Calculated properties

HSE06 gives AlRh2NiC in P4/mmm a formation enthalpy of -0.39 eV atom⁻¹.
SOGGA predicts that AgNiZn2 in P4/mmm (on the lattice of RhNiZn2) has a net magnetic moment μ of 0.00 μB/atom.